Computed values

HSE06 predicts that MgPuBr4 (space group P2/m) has a computed minimum direct energy gap of 0.84 eV. r2SCAN+U gives MgNi4O8 (space group R-3m) a Néel temperature of 9.4 K, a T_MFA of 14 K, a Θ_CW of -19 K, a spin-wave bandwidth of 4.3 meV, a largest spin-wave velocity of 3.1 km s⁻¹ and a magnon velocity (minimum) of 1.1 km s⁻¹. r²SCAN predicts that HfTa3Co2 (space group Fmm2) (remark: metallic, and in good metals electrons carry most of the heat) has a bulk/shear modulus ratio of 3.49, a longitudinal speed of sound of 4.44 km s⁻¹, a transverse elastic wave velocity v_t of 2.02 km s⁻¹, a v_m of 2.28 km s⁻¹, a Debye temperature T_D of 271 K and a minimum lattice contribution to the thermal conductivity of 0.75 W/(m K). r2SCAN+rVV10 gives Ba2Bi5Pt (space group I4mm) a ħω_p of 3.66 eV, a root-mean-square Fermi velocity of 6.72 ×10⁵ m/s, a product of resistivity and mean free path of 26.5 ×10⁻¹⁶ Ω m², a minimum plasma energy ħω_p of 3.02 eV, a largest intraband plasma frequency of 3.94 eV and a resistivity scaling figure of merit ρλ for the best axis of 23.5 ×10⁻¹⁶ Ω m². r2SCAN+rVV10 gives NdSe2Tl (space group R-3m) a shear modulus of 24.5 GPa, an E-modulus of 61.8 GPa, a Poisson's ratio of 0.26, a calculated density of 6.92 g cm⁻³, an inverse volume compressibility of 43.1 GPa and a Ranganathan–Ostoja-Starzewski anisotropy index of 0.93. r²SCAN gives Au2SnSr2 (space group Immm) an elastic constant C44 of 17.1 GPa, an elastic constant C55 of 27.3 GPa and an elastic constant C66 of 30.7 GPa. HSE06 predicts that AgCl6IrNa (space group P-31c) has a computed bandgap energy of 0.83 eV. r²SCAN predicts that BaIn2MgRh (space group P4/mmm) has a volume per atom of 27.3 A^3/atom. r2SCAN+rVV10 gives RbTlBr4 (space group Pnna) a shortest Tl–Br bond length of 2.59 angstrom and a shortest Rb–Br bond length of 3.45 angstrom. r²SCAN predicts that AgMoPt2 (space group P4/mmm) has an imaginary part of the interband dielectric function at 0.5 eV of 68, an imaginary part of the interband dielectric function at 0.75 eV of 67, an imaginary part of the interband dielectric function at 1 eV of 52, an imaginary part of the interband dielectric function at 1.25 eV of 42, an imaginary part of the interband dielectric function at 1.5 eV of 35 and an imaginary part of the interband dielectric function at 2 eV of 24. r²SCAN predicts that LaRu2Sn2 (space group I4/mmm) has a maximum ρλ over the transport axes of 27.4 ×10⁻¹⁶ Ω m². r²SCAN gives La3Ag2Zn3 (space group Cmcm) a principal component of the electric field gradient at the silver site of 8.80 ×10²¹ V/m² and a η of the EFG at Ag of 0.59. r²SCAN gives La2PdSn3 (space group Pmm2) a Fermi-level density of states of 0.34 per eV per atom. r2SCAN+U predicts that La18Ni12O41 (space group Cm) has an energy above the hull (EAH) of 17 meV atom⁻¹ and a calculated density of 6.98 g cm⁻³. r2SCAN+rVV10 predicts that MnTaTe4 (space group P-3m1) has an unscreened Drude plasma frequency ħω_p of 3.04 eV, a lowest bare plasma energy over all polarisations of 1.12 eV, a lowest plasmon frequency of 17.87 eV, a fraction of incident sunlight absorbed by an opaque specimen of 53 %, a visible light transmittance of a 10 nm film of 42 % and an energy width ΔE of the hyperbolic window of 0.00 eV. r2SCAN+rVV10 gives KScI4 (space group C2/c) an average Bader volume of K of 22.6 Å^3, an average Bader volume of Sc of 11.4 Å^3 and an average Bader volume of I of 51.0 Å^3.